[rev-vdW-DF2] reaction Al(CH3)(Cp)* → Al(CH3)* + (Cp)* on Al/Cu-terminated θ-CuAl2(101): TS Al···C distance (bond cleavage) = 2.97 Å, ν_imag of the transition state (magnitude, slab frozen) = 88 cm⁻¹, transition-state net Bader charge of the adsorbate = -0.06 e, zero-point energy correction to the forward activation energy = -0.01 eV
[rev-vdW-DF2] reaction Al(EtCp)I* → AlI* + (EtCp)* on Al-terminated NiAl(100) (remark: the barrier may be far too high, as the path may not begin at the reactant's lowest pose): TS Al···C distance (bond cleavage) = 2.20 Å, ν_imag of the transition state (magnitude, slab frozen) = 78 cm⁻¹, transition-state net Bader charge of the adsorbate = -1.70 e, zero-point energy correction to the forward activation energy = -0.02 eV
[rev-vdW-DF2] Al(CH3CH(CH2)CH3)(CH3O)* ⟶ Al(CH3O)* + CH3CH(CH2)CH3* over the Al termination of D023-type ZrAl3(110): TS Al···C distance (bond cleavage) = 2.54 Å, ν_imag of the transition state (magnitude, slab frozen) = 40 cm⁻¹, transition-state net Bader charge of the adsorbate = -0.76 e, zero-point energy correction to the forward activation energy = -0.04 eV